TiNbGe2Si2 in F222 was studied in PET-OMat-S (machine-learned potential), where its lowest optical phonon at the zone centre (negative if imaginary) equals 124.3 cm⁻¹.
Co3Ni3Ru2 in Pmmm was studied in HSE12s, where its density of states within about 0.2 eV of the Fermi level equals 0.301 states/eV per atom, its spin polarisation near the Fermi level equals -31.57 % and its largest spin moment on one atom equals 2.387 μB.